[rev-vdW-DF2] Si in place of one Al atom in the top plane of the Al/Sc-terminated Al3Sc(111) surface: Δz of Si from the topmost clean-surface atoms (positive outward) = -0.16 angstrom, off-center displacement of Si = 0.16 angstrom, d_min(Si–Sc) = 2.82 angstrom, d_min(Si–Al) = 2.85 angstrom, Bader charge of the silicon atom = -1.22 e, Δr_max (host atoms) = 0.08 angstrom
[r²SCAN] a-InGaZnO (In:Ga:Zn = 3:1:1), 12 O atoms (those within 4 Å of the defect) at an O vacancy (charge 0; the missing O was bonded to 3 In and 1 Ga; nearest metals Ga at 1.6 Å, In at 1.8 Å, In at 2.4 Å, In at 2.7 Å and In at 3.4 Å) (remark: not checked against measurements; a learned potential made the glass): mean initial-state O 1s core-level shift (CLS) in binding energy vs. the same atoms without the defect = -0.04 eV
[r2SCAN+rVV10] bare TiSi2 (C54) (001), tetrakis(dimethylamido)hafnium adsorbed on a full inhibitor layer of trimethoxy(propyl)silane (bound by Si(nPr)(OMe)3 → SiC5H13O2* + CH3O*; 1.3 per nm²), less one molecule per cell,, surface cell area 1.57 nm² (remark: not checked against measurements; the slab has a lower form): molecular adsorption energy (negative if bound) = -3.47 eV
[ωB97M(2) with measured sublimation enthalpies and rev-vdW-DF2's formation energy of the solid] the reaction NiCp2(g) + SiH4(g) → NiSi(s) + 2 CpH(g) + H2(g) (remark: the same calculation in ωB97M-V missed its lab check): reaction enthalpy at 298 K = -1.02 eV
[optB88-vdW//r2SCAN+rVV10] clean molybdenum (110) surface, reaction Hf(OtBu)4 → Hf(OtBu)3* + OtBu* (Hf(OtBu)4 = tetrakis(tert-butoxo)hafnium), surface cell area 1.54 nm² (remark: r2SCAN+rVV10 missed its lab check on barriers): activation barrier from the adsorbed state = 0.39 eV, apparent barrier (transition state vs. separated reactants) = -2.43 eV
[r²SCAN] amorphous InGaZnO4 of low density (5.24 g/cm³), O atom (bonded to 1 Ga and 2 Zn at 1.82 to 1.97 Å), defect-free, quenched sample 7 (remark: such values missed their lab check; a learned potential made the glass): ¹⁷O quadrupolar coupling constant C_Q = 4.85 MHz, η (EFG) = 0.48
[rev-vdW-DF2] parallel bilayer of CdI2-type PbCl2 on InSe in AbbA AbC stacking, stacking listed bottom to top, anions in uppercase, layers strained to a common in-plane lattice constant (remark: not checked against measurements; sensitive to the choice of valence shells): energy measured from the AbbA BcA stacking sequence = 72.32 meV per unit cell, distance from the top atomic plane of the lower layer to the bottom atomic plane of the upper layer = 3.704 angstrom
[transition-state theory on RPBE//r2SCAN+rVV10] otherwise H-terminated Si(110), reaction SiHCl3(g) → SiCl3* + H* (dissociative adsorption) at two top atoms that surface each other across a trough (bare Si and bare Si), 1.25 nm² supercell (remark: r2SCAN+rVV10 missed its lab check on barriers): base-10 logarithm of the per-site rate (s⁻¹, per free site) of barrier crossing from the gas at 1 Torr and 400 °C = -3.0, base-10 logarithm of the per-site rate (s⁻¹, per free site) of barrier crossing from the gas at 1 Torr and 600 °C = -1.8, base-10 logarithm of the per-site rate (s⁻¹, per free site) of barrier crossing from the gas at 1 Torr and 800 °C = -1.0, base-10 logarithm of the per-site rate (s⁻¹, per free site) of barrier crossing from the gas at 1 Torr and 1000 °C = -0.4
[r²SCAN] am-Ga2O3, hydroxyl's O at interstitial H (charge +1) (remark: such values missed their lab check; a learned potential made the glass; some sites include a lasting rearrangement of the glass): mean magnitude of the ¹⁷O quadrupolar coupling constant C_Q over 16 sites = 6.08 MHz, lowest absolute value of C_Q(¹⁷O) across 16 sites = 3.11 MHz, maximum magnitude of the ¹⁷O quadrupolar coupling constant C_Q over 16 sites = 7.76 MHz, 1σ width of the distribution of oxygen-17 quadrupolar coupling (C_Q) magnitudes over 16 sites = 1.10 MHz
[HISS] interstitial H near the interface of amorphous SiO2 on amorphous InGaZnO4 (model 2), 0.4 Å into the amorphous SiO2 from interface 2, bonded to 1 O at charge +1, bonded to 1 Zn at charge -1 (remark: one site in one model; one charge is only metastable; the H stays a proton, with its electrons on the stack's own atoms; its depth differs with its charge; the same calculation in HSE06 missed its lab check): ε(+1/0) − E_VBM, a-InGaZnO4 = 5.35 eV
[ωB97M-V/SMD//B3LYP-D4] first intermediate in the aqueous cleavage of the Si-O bond of Si(OH)F2-OH by HF with H3O⁺, 3 further explicit waters, etchant at 1 mol/L, its parts already together, associative path; at this point: adduct: WBI of the Si–O bond to the leaving group = 0.64, IAO partial charge of the central Si = 2.02 e, IAO charge on the leaving O = -0.84 e
[r2SCAN+rVV10] otherwise H-terminated Si(110), reaction B2H6(g) → BH3* + BH3(g) (dissociative adsorption) at two bonded surface atoms (bare Ge and bare Ge), 1.25 nm² supercell: ZPE(adsorbed state before reaction) − ZPE(separated reactants) = 0.03 eV, ZPE contribution to the overall reaction energy, with reactants and products both at infinite separation = -0.20 eV
[ωB97X-D3(BJ)] reactant complex for HF + cyclo[OSiH2OSiH2] → HOSiH2OSiH2F in the gas phase, singlet; second reactant: a molecular model of a siloxane ring of two Si; surface modeled: silica: length of the H–F bond that is cleaved in the reaction = 0.95 angstrom, Mayer bond order of the H–F bond broken in the reaction = 0.95, length of the Si–O bond that is cleaved in the reaction = 1.69 angstrom, Mayer bond order of the Si–O bond broken in the reaction = 0.97, H–O separation for the bond created by the reaction = 1.67 angstrom, hydrogen-oxygen bond order from Mayer analysis for the bond that the reaction forms = 0.09
[r²SCAN] TaC (space group Fm-3m), Au migration by the vacancy mechanism, on C's site, paired with a vacancy of C (remark: not checked against measurements; activation energies built on it missed their lab check): 3D migration barrier = 3.55 eV, highest saddle-point energy for solute jumps, relative to the most stable solute–vacancy pair = 3.32 eV
[PBE0-D3(BJ)//ωB97X-D3(BJ)] the gas-phase dissociation SiMe3(CH2tBu) → SiMe3 + CH2tBu (remark: not checked against measurements): energy required to break the bond at T = 0 K = 3.58 eV
[HSE06 ΔSCF on r2SCAN+rVV10 geometries] fluorinated m-HfO2(-111) slab with 18.3 F atoms per nm² of surface, surface F atom (bonded to Hf, and to In of the adsorbate; 0.1 Å above the adsorbate-free surface's top heavy atom; one of 2 alike) beside reacted InMe3 (split into C2H6In (on F) and CH3 (on Hf)), 0.76 nm⁻² coverage (remark: its lab check passed, but had no case like this; the surface is metastable, as it has a lower form; other products may be lower): F 1s core ionization energy (relative to the vacuum level of the surface with no adsorbate, calibrated using one experimental peak) = 692.06 eV